{"formula": "Ni3Pt4Cu", "sg": "No. 123", "case": "at 2.5 GPa", "xc": "HSE06", "remark": "doubtful", "volume [Å^3/atom]": 13.4}
{"formula": "Nb4VRu5", "sg": "No. 123", "xc": "PBEsol", "volume [Å^3/atom]": 15.0}
{"formula": "In4Ga2P5As", "sg": "No. 156", "xc": "PBEsol", "volume [Å^3/atom]": 24.1}
{"formula": "Co5Ni2Ge4", "sg": "No. 156", "xc": "MACE-MPA-0 (machine-learned potential)", "volume [Å^3/atom]": 12.4}
{"formula": "Ta6W", "sg": "No. 12", "case": "+4.5% biaxial strain in the (010) plane", "xc": "r2SCAN", "volume [Å^3/atom]": 18.5}
{"formula": "TiRuCoAl", "sg": "No. 47", "xc": "HSE06", "volume [Å^3/atom]": 12.8}
{"formula": "Pt2NiAgCo8", "sg": "No. 10", "xc": "PBEsol", "volume [Å^3/atom]": 11.8}
{"formula": "NdCoB4", "sg": "No. 55", "xc": "PBE", "volume [Å^3/atom]": 10.2}